Computed values

According to PBEsol, aluminum niobium oxide (AlNbO4) in F-43m has a calculated minimum direct energy gap of 5.196 eV. According to HISS, Sn4S7O in P1 has a CBM effective mass of 0.41 mₑ. According to MACE-MPA-0 (machine-learned potential), MgB2SiO6 in R-3 has a C44 of 62.66 GPa, a Poisson's ratio (Voigt–Reuss–Hill average) of 0.240, an aggregate compressional wave velocity V_P of 9.675 km/s, an aggregate shear-wave velocity V_S of 5.661 km/s and a θ_D from the mean sound velocity of 915.0 K. At the HSE06 level, Mg2MnI6 in C2/m (on the lattice of Mg2CaI6) shows a largest local spin magnetic moment μ_spin of 4.723 μB. According to SevenNet-l3i5 (machine-learned potential), YNi2Zn4 in I4/mmm has a G_VRH of 33.26 GPa, a Young's modulus E in the Hill approximation of 89.82 GPa, a C11 of 139.5 GPa, a C12 of 92.63 GPa, a C13 of 61.86 GPa and a C33 of 190.1 GPa. According to LDA, ordered Hf1.5Zr0.5CN in Cmmm has a formation energy per atom of -1.7 eV/atom. At the MACE-MPA-0 (machine-learned potential) level, Ba4Cd2Bi3As in Cm shows a formation energy per atom of -0.8 eV/atom. At the PET-OMat-S (machine-learned potential) level, Ga4NP2Bi in Pmm2 shows a G_VRH of 24.83 GPa, a Young's modulus E in the Hill approximation of 66.35 GPa, a Poisson's ratio (Voigt–Reuss–Hill average) of 0.336, an aggregate compressional wave velocity V_P of 4.236 km/s, an aggregate shear-wave velocity V_S of 2.105 km/s and a θ_D from the mean sound velocity of 255.4 K. At the PET-MAD-S 1.6 (machine-learned potential) level, Hf3Rh6ZnGa2 in Immm (remark: doubtful: the cell is unstable against strain in DFT) shows a G_VRH of 45.64 GPa, a Young's modulus E in the Hill approximation of 126.2 GPa, a Poisson's ratio (Voigt–Reuss–Hill average) of 0.383, an aggregate compressional wave velocity V_P of 4.419 km/s, an aggregate shear-wave velocity V_S of 1.926 km/s and a θ_D from the mean sound velocity of 261.0 K. According to PBEsol, zirconium aluminum selenide (ZrAlSe) in P4/nmm has a N(E) within ~0.2 eV of E_F of 0.488 states/eV per atom, a C11 of 132.6 GPa, a C12 of 141.8 GPa, a C13 of 65.60 GPa, a C33 of 162.9 GPa and a C44 of 59.21 GPa. At the MACE-MPA-0 (machine-learned potential) level, strontium cadmium oxide (SrCd2O3) in Immm shows a formation energy per atom of -1.7 eV/atom. At the SCAN+rVV10 level, intermetallic YZnGa2Al4 in P4/mmm shows a N(E) within ~0.2 eV of E_F of 0.434 states/eV per atom. At the HSE06 level, intermetallic Ti4Fe in I4/m (at 6 GPa) shows a minimum optical phonon frequency ω_min at the Γ point (imaginary modes negative) of 48.90 cm⁻¹. According to PET-OMat-S (machine-learned potential), intermetallic LaPdGa in Imm2 has a G_VRH of 16.48 GPa, a Young's modulus E in the Hill approximation of 45.81 GPa, a Poisson's ratio (Voigt–Reuss–Hill average) of 0.390, an aggregate compressional wave velocity V_P of 3.428 km/s, an aggregate shear-wave velocity V_S of 1.457 km/s and a θ_D from the mean sound velocity of 173.8 K. At the PBEsol level, hafnium zirconium molybdenum nitride (HfZr4MoN6) in P3m1 shows a calculated bandgap energy of 0.0 eV. According to vdW-DF3-opt1, intermetallic WRu2In in P4/mmm has a formation energy per atom of 0.0 eV/atom.